Calculated properties

Pd2AgSn (P-6m2, #187) by r²SCAN → density of states within about 0.2 eV of the Fermi level 0.334 states/eV per atom, mean Fermi velocity 7.139 10⁵ m/s, Drude plasma energy (mean over directions) 5.805 eV, Drude plasma energy (in the basal plane) 6.208 eV, Drude plasma energy (along c) 4.900 eV, resistivity times mean free path, ρλ (mean over directions) 13.05 10⁻¹⁶ Ω m²
NaCl-type ScSe by GGA-PBE → density of states within about 0.2 eV of the Fermi level 0.635 states/eV per atom, mean Fermi velocity 6.317 10⁵ m/s, shear modulus (Hill average) 40.06 GPa, Young's modulus (Hill average) 103.4 GPa, elastic constant C11 197.5 GPa, elastic constant C12 25.09 GPa
diamond cubic Sn, +1% biaxial strain parallel to (001) by GGA-PBE → density of states within about 0.2 eV of the Fermi level 0.065 states/eV per atom, energy relative to the unstrained cell 1.261 meV/atom, mean in-plane stress, positive in tension 0.546 GPa
HfPt2Sn (Fm-3m, #225) by r²SCAN → density of states within about 0.2 eV of the Fermi level 0.474 states/eV per atom, mean Fermi velocity 6.900 10⁵ m/s
fcc Hf by DFT-LDA → density of states within about 0.2 eV of the Fermi level 1.440 states/eV per atom, mean Fermi velocity 4.828 10⁵ m/s, Drude plasma energy (mean over directions) 6.709 eV, resistivity times mean free path, ρλ (mean over directions) 5.760 10⁻¹⁶ Ω m²
D022 VAl3, +4.5% uniaxial strain parallel to [110] by DFT-LDA (remark: doubtful) → density of states within about 0.2 eV of the Fermi level 0.208 states/eV per atom
beta-LiAl (Fd-3m, #227) by revPBE → density of states within about 0.2 eV of the Fermi level 0.172 states/eV per atom, mean Fermi velocity 5.467 10⁵ m/s
TiAl3 (P4/mmm) by GGA-PBEsol → density of states within about 0.2 eV of the Fermi level 0.751 states/eV per atom, Drude plasma energy (mean over directions) 5.162 eV, Drude plasma energy (in the basal plane) 5.107 eV, Drude plasma energy (along c) 5.270 eV, resistivity times mean free path, ρλ (mean over directions) 9.666 10⁻¹⁶ Ω m², resistivity times mean free path, ρλ (in the basal plane) 9.791 10⁻¹⁶ Ω m²
HfN (P6_3/mmc, #194) by GGA-PBE → density of states within about 0.2 eV of the Fermi level 0.262 states/eV per atom
NbTaC2 (R-3m) by LAK → density of states within about 0.2 eV of the Fermi level 0.319 states/eV per atom, mean Fermi velocity 7.969 10⁵ m/s
B1 TaC, under 7.5 GPa by GGA-PBE → density of states within about 0.2 eV of the Fermi level 0.304 states/eV per atom, mean Fermi velocity 9.808 10⁵ m/s
antiperovskite ZnCNi3 by GGA-PBE → density of states within about 0.2 eV of the Fermi level 0.837 states/eV per atom
rutile-type IrO2 by DFT-LDA → density of states within about 0.2 eV of the Fermi level 0.449 states/eV per atom
NiBi (P63/mmc), on the lattice of NiSb by GGA-PBE → density of states within about 0.2 eV of the Fermi level 0.559 states/eV per atom, mean Fermi velocity 6.672 10⁵ m/s, largest spin moment on one atom 0.000 μB
rock-salt LaSe by DFT-LDA → density of states within about 0.2 eV of the Fermi level 0.592 states/eV per atom, mean Fermi velocity 6.856 10⁵ m/s
MoVN2 (P-6m2), on the lattice of NbVN2 by DFT-LDA → density of states within about 0.2 eV of the Fermi level 0.409 states/eV per atom, mean Fermi velocity 3.618 10⁵ m/s